Relaxed structures from a DFT study of the reaction SiH3(g) + H* → SiH4(g) (abstraction by a radical) at a surface Si atom that is rebonded to a step on H-covered Si(001)-2×1 with rebonded SB steps

They can include metastable forms and reference structures, such as a clean host or a free molecule. Learned potentials proposed many of the starting structures, and made any amorphous part.

A slab (H95Si205, net moment 1 μB), relaxed in r2SCAN+rVV10 with the first 128 atoms held:
300
Lattice="15.3748 0 0 0 30.7495 0 0 0 25" pbc="T T F"
H 1.922 0.789 6
H 5.766 0.789 6
H 9.609 0.789 6
H 13.453 0.789 6
H 1.922 3.055 6
H 5.766 3.055 6
H 9.609 3.055 6
H 13.453 3.055 6
H 1.922 4.633 6
H 5.766 4.633 6
H 9.609 4.633 6
H 13.453 4.633 6
H 1.922 6.899 6
H 5.766 6.899 6
H 9.609 6.899 6
H 13.453 6.899 6
H 1.922 8.476 6
H 5.766 8.476 6
H 9.609 8.476 6
H 13.453 8.476 6
H 1.922 10.742 6
H 5.766 10.742 6
H 9.609 10.742 6
H 13.453 10.742 6
H 1.922 12.32 6
H 5.766 12.32 6
H 9.609 12.32 6
H 13.453 12.32 6
H 1.922 14.586 6
H 5.766 14.586 6
H 9.609 14.586 6
H 13.453 14.586 6
H 1.922 16.164 6
H 5.766 16.164 6
H 9.609 16.164 6
H 13.453 16.164 6
H 1.922 18.43 6
H 5.766 18.43 6
H 9.609 18.43 6
H 13.453 18.43 6
H 1.922 20.007 6
H 5.766 20.007 6
H 9.609 20.007 6
H 13.453 20.007 6
H 1.922 22.273 6
H 5.766 22.273 6
H 9.609 22.273 6
H 13.453 22.273 6
H 1.922 23.851 6
H 5.766 23.851 6
H 9.609 23.851 6
H 13.453 23.851 6
H 1.922 26.117 6
H 5.766 26.117 6
H 9.609 26.117 6
H 13.453 26.117 6
H 1.922 27.695 6
H 5.766 27.695 6
H 9.609 27.695 6
H 13.453 27.695 6
H 1.922 29.961 6
H 5.766 29.961 6
H 9.609 29.961 6
H 13.453 29.961 6
Si 1.922 1.922 6.968
Si 5.766 1.922 6.968
Si 9.609 1.922 6.968
Si 13.453 1.922 6.968
Si 1.922 5.766 6.968
Si 5.766 5.766 6.968
Si 9.609 5.766 6.968
Si 13.453 5.766 6.968
Si 1.922 9.609 6.968
Si 5.766 9.609 6.968
Si 9.609 9.609 6.968
Si 13.453 9.609 6.968
Si 1.922 13.453 6.968
Si 5.766 13.453 6.968
Si 9.609 13.453 6.968
Si 13.453 13.453 6.968
Si 1.922 17.297 6.968
Si 5.766 17.297 6.968
Si 9.609 17.297 6.968
Si 13.453 17.297 6.968
Si 1.922 21.14 6.968
Si 5.766 21.14 6.968
Si 9.609 21.14 6.968
Si 13.453 21.14 6.968
Si 1.922 24.984 6.968
Si 5.766 24.984 6.968
Si 9.609 24.984 6.968
Si 13.453 24.984 6.968
Si 1.922 28.828 6.968
Si 5.766 28.828 6.968
Si 9.609 28.828 6.968
Si 13.453 28.828 6.968
Si 0 1.922 8.327
Si 3.844 1.922 8.327
Si 7.687 1.922 8.327
Si 11.531 1.922 8.327
Si 0 5.766 8.327
Si 3.844 5.766 8.327
Si 7.687 5.766 8.327
Si 11.531 5.766 8.327
Si 0 9.609 8.327
Si 3.844 9.609 8.327
Si 7.687 9.609 8.327
Si 11.531 9.609 8.327
Si 0 13.453 8.327
Si 3.844 13.453 8.327
Si 7.687 13.453 8.327
Si 11.531 13.453 8.327
Si 0 17.297 8.327
Si 3.844 17.297 8.327
Si 7.687 17.297 8.327
Si 11.531 17.297 8.327
Si 0 21.14 8.327
Si 3.844 21.14 8.327
Si 7.687 21.14 8.327
Si 11.531 21.14 8.327
Si 0 24.984 8.327
Si 3.844 24.984 8.327
Si 7.687 24.984 8.327
Si 11.531 24.984 8.327
Si 0 28.828 8.327
Si 3.844 28.828 8.327
Si 7.687 28.828 8.327
Si 11.531 28.828 8.327
Si 0 3.844 9.63
Si 3.843 3.844 9.63
Si 7.688 3.844 9.63
Si 11.531 3.844 9.63
Si 3.863 11.526 9.615
Si 7.669 11.525 9.619
Si 11.552 11.526 9.615
Si 15.355 11.527 9.615
Si 3.863 26.911 9.616
Si 7.668 26.911 9.616
Si 11.551 26.911 9.616
Si 15.355 26.911 9.616
Si 3.867 15.381 9.667
Si 7.663 15.38 9.669
Si 11.557 15.381 9.668
Si 15.35 15.38 9.669
Si 3.876 19.218 9.711
Si 7.655 19.218 9.711
Si 11.564 19.218 9.711
Si 15.342 19.218 9.711
Si 3.869 23.056 9.669
Si 7.663 23.057 9.669
Si 11.556 23.057 9.669
Si 15.35 23.056 9.669
Si 3.844 7.717 9.794
Si 7.686 7.718 9.794
Si 11.534 7.718 9.794
Si 15.373 7.718 9.794
Si 3.846 30.719 9.794
Si 7.685 30.719 9.795
Si 11.533 30.719 9.794
Si 15.373 30.719 9.794
Si 1.922 3.844 10.944
Si 5.765 3.843 10.944
Si 9.609 3.843 10.944
Si 13.453 3.844 10.944
Si 1.922 11.497 10.868
Si 9.61 11.494 10.873
Si 1.922 26.94 10.869
Si 9.609 26.94 10.869
Si 5.767 11.578 10.961
Si 13.454 11.58 10.957
Si 1.922 15.381 10.953
Si 9.611 15.383 10.952
Si 1.922 19.218 11.006
Si 9.609 19.218 11.006
Si 1.922 23.056 10.953
Si 9.609 23.056 10.953
Si 5.766 26.857 10.958
Si 13.453 26.857 10.958
Si 5.763 15.431 11.071
Si 13.453 15.429 11.073
Si 5.766 23.009 11.073
Si 13.453 23.009 11.073
Si 1.921 7.758 11.234
Si 5.765 7.774 11.243
Si 9.609 7.756 11.234
Si 13.453 7.778 11.244
Si 5.765 19.219 11.174
Si 13.453 19.218 11.174
Si 1.922 30.679 11.234
Si 5.765 30.659 11.245
Si 9.609 30.679 11.234
Si 13.453 30.659 11.245
Si 1.921 13.393 12.161
Si 9.617 13.395 12.159
Si 1.922 25.043 12.161
Si 9.609 25.043 12.161
Si 5.757 13.473 12.334
Si 13.453 13.471 12.337
Si 1.922 17.269 12.304
Si 9.61 17.27 12.305
Si 1.922 21.168 12.304
Si 9.609 21.168 12.304
Si 5.766 24.967 12.338
Si 13.453 24.967 12.338
Si 1.922 2.01 12.428
Si 5.765 2.003 12.426
Si 9.609 2.009 12.428
Si 13.453 2.003 12.426
Si 1.922 5.677 12.428
Si 5.765 5.682 12.426
Si 9.609 5.676 12.428
Si 13.453 5.684 12.426
Si 1.92 9.849 12.524
Si 9.611 9.841 12.531
Si 1.922 28.588 12.525
Si 9.609 28.588 12.525
Si 5.761 9.869 12.561
Si 13.453 9.879 12.557
Si 5.765 17.273 12.556
Si 13.452 17.273 12.556
Si 5.766 21.165 12.556
Si 13.453 21.165 12.556
Si 5.766 28.557 12.559
Si 13.453 28.557 12.559
Si 3.845 2.638 13.641
Si 7.686 2.638 13.641
Si 11.533 2.638 13.641
Si 15.373 2.638 13.641
Si 3.845 5.049 13.641
Si 7.686 5.049 13.642
Si 11.533 5.049 13.641
Si 15.373 5.049 13.641
Si 0.062 13.134 13.566
Si 3.779 13.132 13.569
Si 11.472 13.132 13.57
Si 7.747 13.152 13.552
Si 0.062 25.303 13.567
Si 3.781 25.303 13.567
Si 7.75 25.303 13.567
Si 11.469 25.303 13.567
Si 0.023 10.635 13.735
Si 3.817 10.633 13.737
Si 11.511 10.634 13.738
Si 7.706 10.658 13.694
Si 0.024 27.802 13.736
Si 3.82 27.802 13.736
Si 7.711 27.802 13.736
Si 11.507 27.802 13.736
Si 0.115 17.181 13.804
Si 3.728 17.181 13.804
Si 7.803 17.184 13.805
Si 11.416 17.181 13.806
Si 0.115 21.256 13.803
Si 3.728 21.256 13.804
Si 7.803 21.258 13.803
Si 11.416 21.257 13.803
Si 0.711 15.067 14.9
Si 3.131 15.067 14.901
Si 8.398 15.07 14.899
Si 10.819 15.066 14.902
Si 0.712 23.369 14.9
Si 3.132 23.369 14.9
Si 8.399 23.37 14.9
Si 10.82 23.37 14.9
H -0.001 2.112 15.039
H 3.844 2.112 15.039
H 7.687 2.112 15.039
H 11.532 2.112 15.039
H -0.001 5.575 15.039
H 3.845 5.575 15.039
H 7.686 5.575 15.039
H 11.532 5.575 15.039
Si 0.714 19.218 14.98
Si 3.129 19.218 14.98
Si 8.402 19.221 14.981
Si 10.817 19.219 14.981
H 0.038 10.143 15.145
H 3.801 10.143 15.147
H 11.504 10.145 15.148
H 0.04 28.293 15.146
H 3.804 28.293 15.146
H 7.727 28.293 15.146
H 11.492 28.293 15.146
H 9.662 12.347 16.229
H 0.226 15.067 16.313
H 3.616 15.067 16.315
H 7.91 15.058 16.312
H 11.301 15.064 16.316
H 0.227 23.369 16.314
H 3.616 23.369 16.314
H 7.915 23.37 16.314
H 11.304 23.369 16.314
H 0.221 19.219 16.39
H 3.622 19.219 16.391
H 7.908 19.22 16.391
H 11.31 19.22 16.391
H 8.966 10.185 17.066
H 7.412 12.05 17.066
Si 8.828 11.649 17.241
H 9.292 12.036 18.595
